Calculated properties

1. monoclinic BaLaBi$_2$Sb$_2$ in Cm: PBE mean distance between the lanthanum site and the 10 closest atoms 3.528 angstrom